| crystal | system | theory | remark | energy of the transition state with respect to the neutral dangling bond plus free H2S [eV] |
|---|---|---|---|---|
| gallium dangling bond back-bonded to three nitrogen atoms near the interface of SiO2 on polar GaN faces | 0.7 Å into the GaN from interface 1, the Ga face, (0001), of GaN against SiO2, total charge 0, reaction: among the atoms of Ga• + H2S, a step that breaks Ga-O, Ga-O and S-H and forms Ga-H and Ga-S | DFT (r2SCAN) | one path at one site in one model; a more direct path may be much lower; the top is that of the reactants' approach, before the bond breaks; not checked against measurements | 1.19 |
| gallium dangling bond back-bonded to three nitrogen atoms near the interface of SiO2 on polar Al0.25Ga0.75N faces | 0.6 Å into the Al0.25Ga0.75N from interface 1, the metal face, (0001), of Al0.25Ga0.75N against SiO2, total charge 0, reaction: among the atoms of Ga• + H2S, a step that breaks Ga-O and S-H and forms Al-S, Ga-O and O-H | r²SCAN+rVV10 | one path at one site in one model; a more direct path may be much lower; not checked against measurements | 0.36 |